Computed values

C12H16OSi (P2_1, #4) by r2SCAN+rVV10 => distance to the next valence band 0.00 eV
Mn1 Pd12 Zr3 (P4/mmm, #123) by r²SCAN => volume 15.7 Å³ per atom
Au1 P1 Sc4 Se2 (P2/m, #10) by r²SCAN => mean interband ε2 from 800 to 2500 nm 23
Fr2 I6 Zr1 (Fm-3m, #225) by r2SCAN+rVV10 => electron density of states mass 4.3 m_e, effective density of conduction states at 300 K 2.3e+20 per cm³, distance to the next conduction band 0.00 eV, hole mass 1.2 m_e, hole density of states mass 4.7 m_e, effective density of valence states at 300 K 2.6e+20 per cm³
Cu1 In5 Te8 (P-42m, #111) by r2SCAN+rVV10 => bulk over shear modulus 1.91, longitudinal sound speed 3.02 km/s, transverse sound speed 1.67 km/s, mean sound speed 1.86 km/s, Debye temperature 171 K, minimum lattice thermal conductivity 0.34 W/(m K)
Y3Os (Pnma) by r²SCAN => elastic constant (C11) 109 GPa, elastic constant (C12) 50.9 GPa, elastic constant (C13) 55.7 GPa, elastic constant (C22) 103 GPa, elastic constant (C23) 40.3 GPa, elastic constant (C33) 99.8 GPa
Ge2 Rh5 Sc2 Sn1 (P4/mbm, #127) by r²SCAN => field gradient Vzz (Sc) 2.24 ×10²¹ V/m², field gradient's asymmetry (Sc) 0.29, quadrupole coupling size (Sc) 11.9 MHz, highest NQR line (Sc) 2.54 MHz, field gradient Vzz (Sn) -0.64 ×10²¹ V/m², field gradient's asymmetry (Sn) 0.00
Mo2 Nb3 W2 (P-1, #2) by r²SCAN => reflectance (450 nm) 59 %, reflectance (550 nm) 58 %, reflectance (633 nm) 61 %, reflectance (650 nm) 62 %
Au5 Cu2 Ga1 (I4/mmm, #139) by r²SCAN => volume 15.9 Å³ per atom
Co1 Ni1 (P-6m2, #187) by r2SCAN + SOC => orbital moments (spins along c, Co) 0.070 μB, orbital moments (spins along c, Ni) 0.045 μB, orbital moments (spins along a, Co) 0.068 μB, orbital moments (spins along a, Ni) 0.041 μB
MnPtCuZn (F-43m) by r²SCAN => unscreened plasma energy of free electrons 5.16 eV, lowest plasmon 13.68 eV, plasmonic quality −ε1/ε2 at 633 nm 0.22, sunlight absorbed by an opaque piece 35 %, daylight through a 10 nm film 26 %, mean interband ε2 from 800 to 2500 nm 44
C5H5AuClNO (P-1, #2) by r2SCAN+rVV10 => electrons per atom (filled shells, C 2p) 2.6, band centre from the valence band top (filled shells, C 2p) -5.24 eV, electrons per atom (filled shells, O 2p) 4.1, band centre from the valence band top (filled shells, O 2p) -6.01 eV, electrons per atom (filled shells, Cl 3p) 5.6, band centre from the valence band top (filled shells, Cl 3p) -2.28 eV
Ga1 Mo2 Ti1 (Ama2, #40) by r²SCAN => quadrupole coupling size (Ga) 2.02 MHz, highest NQR line (Ga) 1.02 MHz
Ca1 Ni2 Zn3 (P6/mmm, #191) by r²SCAN => volume 15.4 Å³ per atom
ordered In1.75Ga0.25Sn (C2/m, #12) by r²SCAN => resistivity times mean free path along worst axis 15.4 ×10⁻¹⁶ Ω m²
Rh5 Ti6 Zn1 (C2/m, #12) by r²SCAN => electrons per atom (filled shells, Ti 3d) 2.8, band centre from the Fermi level (filled shells, Ti 3d) -2.16 eV, electrons per atom (filled shells, Rh 4d) 8.3, band centre from the Fermi level (filled shells, Rh 4d) -3.26 eV, electrons per atom (filled shells, Zn 3d) 9.9, band centre from the Fermi level (filled shells, Zn 3d) -7.42 eV
Am2 Nb1 O7 Sc1 (Imma, #74) by HSE => theoretical band gap 2.51 eV
Br2 F2 Pb1 Sr1 (P4mm, #99) by r²SCAN => mean electron effective mass 0.44 electron masses
Al1 Cs1 P2 S7 (C2, #5) by r2SCAN+rVV10 => distance to the next valence band 0.16 eV
La4 Pd3 Ru1 (Pmm2, #25) by r²SCAN => mean Bader basin volume (La) 23.1 Å³, mean Bader basin volume (Ru) 25.9 Å³, mean Bader basin volume (Pd) 27.2 Å³
Ti5MnGa2 (I4/mmm) by r²SCAN => interband ε2 (0.5 eV) 40, interband ε2 (0.75 eV) 43, interband ε2 (1 eV) 36, interband ε2 (1.25 eV) 32, interband ε2 (1.5 eV) 30, interband ε2 (2 eV) 22
Cu2 Mg1 O8 V2 (P2_1/c, #14) by HSE => theoretical least direct gap 3.43 eV
Ac1 Be2 Cs1 F8 (R-3, #148) by r²SCAN => distance to the next valence band 0.00 eV
C4H14Br2N2O (C2/c, #15) by r2SCAN+rVV10 => electron mass (along b) 0.60 m_e, electron mass (at 9° from [101]) 0.68 m_e, electron mass (at 2° from [10−1]) 1.1 m_e